Computed values

hydroxylated monoclinic-phase HfO₂(-111) with 2.3 terminal OH/nm² and 2.3 bridging OH/nm², after adsorbing 6.1 HF/nm², 1.31 nm² cell by rev-vdW-DF2//r2SCAN+rVV10 (remark: a rebuilt layer, which a real surface needn't reach) → E_vac(modified) − E_vac(unmodified), each relative to the potential deep in the slab 0.16 eV
AlN(10-10), with one F on each top Al and one H on each top N, after replacing 3.2 N per nm² by 3 F each, 0.93 nm² cell by rev-vdW-DF2//r2SCAN+rVV10 (remark: a rebuilt layer, which a real surface needn't reach) → E_vac(modified) − E_vac(unmodified), each relative to the potential deep in the slab 1.12 eV
initially clean amorphous Al₂O₃ after adsorption of 0.9 HCl/nm², 1.11 nm² cell by RPBE//r2SCAN+rVV10 (remark: a rebuilt layer, which a real surface needn't reach; one patch of a glass that a learned potential made) → E_vac(modified) − E_vac(unmodified), each relative to the potential deep in the slab 0.30 eV
initially bare α-quartz SiO2(0001), closed by siloxane bridges, after adsorbing 2.8 HF per nm², 1.44 nm² cell by HSE06//r2SCAN+rVV10 (remark: a rebuilt layer, which a real surface needn't reach) → E_vac(modified) − E_vac(unmodified), each relative to the potential deep in the slab 0.13 eV
Si(100)-(2×1), with one H on each dimer atom, after replacing 0.8 H per nm² by Cl, 1.18 nm² cell by HSE06//r2SCAN+rVV10 (remark: r2SCAN+rVV10 missed its lab check on level shifts) → E_vac(modified) − E_vac(unmodified), each relative to the potential deep in the slab 0.22 eV
initially clean w-ZnO(10-10) with 1.5 × 10¹⁴ adsorbed H atoms/cm², 1.34 nm² cell by HSE06//r2SCAN+rVV10 → E_vac(modified) − E_vac(unmodified), each relative to the potential deep in the slab 0.15 eV
a rearranged form of fluorinated β-Ga2O3(010), with terminal F and bridging F, after replacing 2.9 O per nm² by 2 F each, 1.37 nm² cell by HSE06//r2SCAN+rVV10 (remark: a rebuilt layer, which a real surface needn't reach) → E_vac(modified) − E_vac(unmodified), each relative to the potential deep in the slab -0.06 eV
(101) surface of anatase TiO₂, initially clean, following adsorption of 7.8 HF nm⁻², 1.16 nm² cell by HSE06//r2SCAN+rVV10 (remark: a rebuilt layer, which a real surface needn't reach) → E_vac(modified) − E_vac(unmodified), each relative to the potential deep in the slab 0.51 eV
β-Si₃N₄(0001) (6.0 NH₂/nm², 6.0 NH/nm²) after uptake of 5.3 HCl/nm², 1.50 nm² cell by rev-vdW-DF2//r2SCAN+rVV10 → E_vac(modified) − E_vac(unmodified), each relative to the potential deep in the slab 1.40 eV
monolayer MoS2, after adsorbing 1.4 H per nm², 1.40 nm² cell by r2SCAN+rVV10 → E_vac(modified) − E_vac(unmodified), each relative to the potential deep in the slab -0.33 eV